Simulation summary

amorphous InGaZnO4, O atom (bonded to 3 In and 1 Ga; 3.76 Å from the defect) at an O vacancy (charge 0; the missing O was bonded to 3 In and 1 Ga; nearest metals Ga at 1.8 Å, In at 2.0 Å, In at 2.3 Å, In at 2.6 Å and Ga at 3.6 Å); r²SCAN (remark: not checked against measurements; a learned potential made the glass; it may ionize in a larger cell; with the core hole its sign may differ); initial-state O 1s core-level shift (CLS) from the mean O binding energy in the defect-free film 0.33 eV; initial-state O 1s core-level shift (CLS) from the same atom's binding energy in the pristine structure -0.04 eV